Computed values

Within PBEsol, Sn₂InPd₂Au in P3̄m1 is found to have a lowest optical phonon at the zone centre (negative if imaginary) of 47.32 cm⁻¹.
Within MACE-MPA-0 (machine-learned potential), La3IrPt in C2/m is found to have a lowest optical phonon at the zone centre (negative if imaginary) of 35.60 cm⁻¹.
In₃PAs₂ in Imm2 was studied in PBEsol, where its lowest optical phonon at the zone centre (negative if imaginary) equals 53.40 cm⁻¹.
Within PBEsol, AlCuIrZr in F4̄3m is found to have a lowest optical phonon at the zone centre (negative if imaginary) of 95.10 cm⁻¹.